Simulation summary

With DFT (r2SCAN), we obtain for a (011) slab of As1 Cu12 S16 Sb3 (Amm2) a surface energy γ of 0.33 J m-2.
Calculations on a (100) slab of Er1 Pr2 Si2 (P4/mbm) with DFT (r2SCAN) yield a surface energy γ of 1.20 J m-2.